Calculated properties

compound	space group	method	volume [Å³/atom]
Nb<sub>5</sub>Mo<sub>4</sub>Co	P4/mmm	PET-OMat-S (machine-learned potential)	16.5
ordered Hg<sub>0.2</sub>Zn<sub>0.8</sub>S<sub>0.2</sub>Te<sub>0.5</sub>Se<sub>0.3</sub>	C2	DFT (LDA)	24.5
CsLaTe<sub>2</sub>	C2/m	DFT-HSE06	43.6
MnFeAu<sub>4</sub>Pd<sub>3</sub>	Cm	r²SCAN+rVV10	15.6
NbW4S8Se2	Cm	rVV10	19.3
ordered PbSe<sub>0.4</sub>Te<sub>0.6</sub>	Immm	r²SCAN+rVV10	32.1
AgHgSCl	Pmma	DFT-r2SCAN	25.6
LaLu<sub>3</sub>Cr<sub>4</sub>C<sub>2</sub>Si<sub>4</sub>	Amm2	DFT-HSE06	16.1
TiTaNbMo<sub>5</sub>	Immm	DFT-PBEsol	15.8
Ta<sub>5</sub>WSn<sub>2</sub>	P-4m2	r²SCAN-L	18.3
FeNi<sub>2</sub>	I4<sub>1</sub>/amd	DFT-r2SCAN	11.0
Ti<sub>6</sub>Al<sub>2</sub>C	Fm-3m	DFT-r2SCAN	15.5
NbSnSe<sub>4</sub>	C2/m	r²SCAN+D3(BJ)	24.7
Mg<sub>2</sub>HfFeRh<sub>4</sub>	P4/mmm	SevenNet-l3i5 (machine-learned potential)	15.4
ordered Al<sub>0.5</sub>Ga<sub>0.5</sub>BiV<sub>2</sub>O<sub>8</sub>	P1	DFT-r2SCAN	11.5
PdGaO<sub>2</sub>	R-3m	MACE-MPA-0 (machine-learned potential)	12.0